{"formula": "AlIr2O6", "sg": "P21/c", "case": "(11-1) surface", "xc": "r²SCAN", "surface energy [J/m2]": 1.60}
{"formula": "LiPaO3", "sg": "R-3c", "xc": "r²SCAN", "hole self-trapping energy [eV]": 0.35, "depth of the self-trapped hole's level [eV]": 1.33}
{"formula": "LiNbO3-type magnesium metastannate", "xc": "HSE06 with spin-orbit coupling where it matters, at 300 K", "density-of-states mass of the electrons in HSE06 [mₑ]": 0.32}
{"formula": "cubic double perovskite strontium aluminum tantalate", "case": "point defect V(Ta)^{×}", "xc": "r²SCAN", "change of the net moment by a vacancy [μB]": 3}